First-principles data

| compound | system | functional | remark | result |
|---|---|---|---|---|
| hexagonal gallium nitride | P-F pair (P_N–F_i), charge -1, atom: P with 4 Ga at 2.15 to 2.25 Å and 1 F at 2.37 Å, part of the defect | PBEsol ΔSCF on r2SCAN geometries | such values missed their lab check, which had only other elements | P 2p BE shift referenced to the phosphorus-on-gallium defect with charge +2 -6.29 eV |
| ZB indium phosphide | P antisite on the In site (P_In), charge +2, atom: P with 4 P at 2.25 Å, part of the defect | r2SCAN ΔSCF | such values missed their lab check, which had only other elements; one k-point can split like atoms by about 0.3 eV | E_B(P 2p) − E_B(P 2p, perfect crystal) 3.77 eV; initial-state term of ΔE_B(P 2p) (defective minus perfect crystal) 3.63 eV; screening contribution to the P 2p binding-energy shift with respect to the pristine crystal 0.14 eV |